{"formula": "Nb6Mo5Ge", "sg": "#71", "xc": "PET-OMat-S (machine-learned potential)", "G_VRH [GPa]": 69.14, "VRH Young's modulus [GPa]": 185.9, "VRH Poisson's ratio": 0.344, "polycrystalline longitudinal sound velocity [km s⁻¹]": 5.671, "polycrystalline shear wave velocity [km s⁻¹]": 2.762, "Debye characteristic temperature from elastic data [K]": 359.7}
{"formula": "ZrTiFe2H2", "sg": "#12", "xc": "PET-OMat-S (machine-learned potential)", "G_VRH [GPa]": 59.84, "VRH Young's modulus [GPa]": 158.5, "ω_max(Γ) of the simulation cell [cm⁻¹]": 1220, "alloy formation enthalpy from the Pmma parent compounds TiFeH and ZrFeH [meV atom⁻¹]": 22.39, "VRH Poisson's ratio": 0.324, "polycrystalline longitudinal sound velocity [km s⁻¹]": 5.853}
{"formula": "HfTi7N4", "sg": "#44", "xc": "MACE-MPA-0 (machine-learned potential)", "G_VRH [GPa]": 103.4, "VRH Young's modulus [GPa]": 264.6, "VRH Poisson's ratio": 0.280, "polycrystalline longitudinal sound velocity [km s⁻¹]": 7.400, "polycrystalline shear wave velocity [km s⁻¹]": 4.094, "Debye characteristic temperature from elastic data [K]": 580.9}
{"formula": "Na3CrSiCO7", "sg": "P21/m", "xc": "PBEsol", "G_VRH [GPa]": 33.45, "VRH Young's modulus [GPa]": 87.75, "largest atomic spin magnetic moment [Bohr magnetons]": 2.459, "VRH Poisson's ratio": 0.312, "polycrystalline longitudinal sound velocity [km s⁻¹]": 6.340, "polycrystalline shear wave velocity [km s⁻¹]": 3.316}
{"formula": "CaGa2Al", "sg": "#62", "xc": "SevenNet-0 (machine-learned potential)", "G_VRH [GPa]": 16.20, "VRH Young's modulus [GPa]": 43.97, "VRH Poisson's ratio": 0.357, "polycrystalline longitudinal sound velocity [km s⁻¹]": 4.282, "polycrystalline shear wave velocity [km s⁻¹]": 2.019, "Debye characteristic temperature from elastic data [K]": 243.0}
{"formula": "ZrIr2In", "sg": "#139", "xc": "PET-MAD-S 1.6 (machine-learned potential)", "G_VRH [GPa]": 90.63, "VRH Young's modulus [GPa]": 235.7, "elastic stiffness coefficient c11 [GPa]": 278.3, "elastic stiffness coefficient c12 [GPa]": 133.8, "elastic stiffness coefficient c13 [GPa]": 157.5, "elastic stiffness coefficient c33 [GPa]": 330.5}
{"formula": "NbRh2Zn", "sg": "#139", "xc": "PET-MAD-S 1.6 (machine-learned potential)", "remark": "doubtful: it relaxed to a cell whose proportions differ from the given one's by over 8%", "G_VRH [GPa]": 100.3, "VRH Young's modulus [GPa]": 260.8, "elastic stiffness coefficient c11 [GPa]": 312.2, "elastic stiffness coefficient c12 [GPa]": 127.6, "elastic stiffness coefficient c13 [GPa]": 184.7, "elastic stiffness coefficient c33 [GPa]": 359.4}
{"formula": "Hf6Ga2N", "sg": "#225", "xc": "PET-OMat-S (machine-learned potential)", "G_VRH [GPa]": 41.11, "VRH Young's modulus [GPa]": 111.7, "elastic stiffness coefficient c11 [GPa]": 161.0, "elastic stiffness coefficient c12 [GPa]": 117.0, "elastic stiffness coefficient c44 [GPa]": 62.42, "ω_max(Γ) of the simulation cell [cm⁻¹]": 511.3}
{"formula": "Ba2NH", "sg": "P-3m1", "xc": "PET-OMAD-S (machine-learned potential)", "G_VRH [GPa]": 16.22, "VRH Young's modulus [GPa]": 40.94, "elastic stiffness coefficient c11 [GPa]": 59.53, "elastic stiffness coefficient c12 [GPa]": 33.03, "elastic stiffness coefficient c13 [GPa]": 11.64, "elastic stiffness coefficient c33 [GPa]": 39.93}
{"formula": "Y3PbC", "sg": "#221", "xc": "PET-MAD-S 1.6 (machine-learned potential)", "G_VRH [GPa]": 58.17, "VRH Young's modulus [GPa]": 140.7, "elastic stiffness coefficient c11 [GPa]": 164.3, "elastic stiffness coefficient c12 [GPa]": 39.04, "elastic stiffness coefficient c44 [GPa]": 55.36, "VRH Poisson's ratio": 0.210}
{"formula": "Ni3Pt", "sg": "#194", "xc": "MACE-MPA-0 (machine-learned potential)", "G_VRH [GPa]": 75.16, "VRH Young's modulus [GPa]": 201.1, "elastic stiffness coefficient c11 [GPa]": 327.3, "elastic stiffness coefficient c12 [GPa]": 171.6, "elastic stiffness coefficient c13 [GPa]": 132.6, "elastic stiffness coefficient c33 [GPa]": 330.5}
{"formula": "Zn2OS", "sg": "#122", "xc": "SevenNet-0 (machine-learned potential)", "G_VRH [GPa]": 31.23, "VRH Young's modulus [GPa]": 83.09, "elastic stiffness coefficient c11 [GPa]": 108.9, "elastic stiffness coefficient c12 [GPa]": 69.46, "elastic stiffness coefficient c13 [GPa]": 70.38, "elastic stiffness coefficient c33 [GPa]": 97.12}
{"formula": "Zn6GeO8", "sg": "#225", "xc": "rigid-ion Morse (force field)", "G_VRH [GPa]": 94.59, "VRH Young's modulus [GPa]": 237.8, "elastic stiffness coefficient c11 [GPa]": 261.8, "elastic stiffness coefficient c12 [GPa]": 113.7, "elastic stiffness coefficient c44 [GPa]": 111.4, "ω_max(Γ) of the simulation cell [cm⁻¹]": 829.3}
{"formula": "Ni2Cu7", "sg": "P-62m", "xc": "EAM (force field)", "G_VRH [GPa]": 37.58, "VRH Young's modulus [GPa]": 103.0, "elastic stiffness coefficient c11 [GPa]": 196.2, "elastic stiffness coefficient c12 [GPa]": 102.2, "elastic stiffness coefficient c13 [GPa]": 85.75, "elastic stiffness coefficient c33 [GPa]": 265.6}
{"formula": "Mg4TeS3", "sg": "#38", "xc": "HSE06", "G_VRH [GPa]": 11.59, "VRH Young's modulus [GPa]": 32.11, "VRH Poisson's ratio": 0.385, "polycrystalline longitudinal sound velocity [km s⁻¹]": 4.921, "polycrystalline shear wave velocity [km s⁻¹]": 2.129, "Debye characteristic temperature from elastic data [K]": 241.5}
{"formula": "SrPdF6", "sg": "#166", "xc": "SevenNet-l3i5 (machine-learned potential)", "G_VRH [GPa]": 11.70, "VRH Young's modulus [GPa]": 32.55, "elastic stiffness coefficient c11 [GPa]": 56.31, "elastic stiffness coefficient c12 [GPa]": 45.51, "elastic stiffness coefficient c13 [GPa]": 37.44, "elastic stiffness coefficient c33 [GPa]": 105.9}
{"formula": "Sb2SeTe2", "sg": "P2/m", "xc": "PET-OMAD-S+D3(BJ) (machine-learned potential)", "G_VRH [GPa]": 19.73, "VRH Young's modulus [GPa]": 52.01, "VRH Poisson's ratio": 0.318}
{"formula": "Cs4TlCl5", "sg": "#79", "xc": "PBEsol", "G_VRH [GPa]": 6.48, "VRH Young's modulus [GPa]": 16.95, "elastic stiffness coefficient c11 [GPa]": 31.26, "elastic stiffness coefficient c12 [GPa]": 9.22, "elastic stiffness coefficient c13 [GPa]": 5.39}
{"formula": "Y4AsTe3", "sg": "#139", "xc": "PET-OMat-S (machine-learned potential)", "G_VRH [GPa]": 26.79, "VRH Young's modulus [GPa]": 70.17, "elastic stiffness coefficient c11 [GPa]": 156.5, "elastic stiffness coefficient c12 [GPa]": 17.53, "elastic stiffness coefficient c13 [GPa]": 20.47, "elastic stiffness coefficient c33 [GPa]": 125.0}
{"formula": "CaBiSbO4", "sg": "Cm", "xc": "PBEsol", "G_VRH [GPa]": 26.88, "VRH Young's modulus [GPa]": 68.03, "ω_max(Γ) of the simulation cell [cm⁻¹]": 526.3, "alloy formation enthalpy from the C2/m parent compounds CaBi2O4 and CaSb2O4 [meV atom⁻¹]": 5.834, "VRH Poisson's ratio": 0.266, "polycrystalline longitudinal sound velocity [km s⁻¹]": 3.665}
{"formula": "In10AlGaP12", "sg": "#8", "xc": "PET-OMat-S (machine-learned potential)", "G_VRH [GPa]": 33.12, "VRH Young's modulus [GPa]": 84.20, "ω_max(Γ) of the simulation cell [cm⁻¹]": 395.1, "alloy formation enthalpy from the Pm parent compounds In5AlP6 and In5GaP6 [meV atom⁻¹]": 0.096, "VRH Poisson's ratio": 0.271, "hardness (Vickers, empirical estimate) [GPa]": 5.001}
{"formula": "La2Pd2Cu", "sg": "#71", "xc": "PET-OMat-S (machine-learned potential)", "G_VRH [GPa]": 16.46, "VRH Young's modulus [GPa]": 45.93, "VRH Poisson's ratio": 0.395, "polycrystalline longitudinal sound velocity [km s⁻¹]": 3.411, "polycrystalline shear wave velocity [km s⁻¹]": 1.420, "Debye characteristic temperature from elastic data [K]": 169.3}
{"formula": "La2Pt2In", "sg": "P4/mbm", "xc": "PET-MAD-S 1.6 (machine-learned potential)", "G_VRH [GPa]": 28.06, "VRH Young's modulus [GPa]": 75.61, "elastic stiffness coefficient c11 [GPa]": 104.7, "elastic stiffness coefficient c12 [GPa]": 78.21, "elastic stiffness coefficient c13 [GPa]": 63.67, "elastic stiffness coefficient c33 [GPa]": 123.5}
{"formula": "Sn3Si2", "sg": "#74", "xc": "GFN1-xTB (tight binding)", "G_VRH [GPa]": 20.61, "VRH Young's modulus [GPa]": 56.01, "VRH Poisson's ratio": 0.359, "hardness (Vickers, empirical estimate) [GPa]": 3.111, "polycrystalline longitudinal sound velocity [km s⁻¹]": 4.402, "polycrystalline shear wave velocity [km s⁻¹]": 2.064}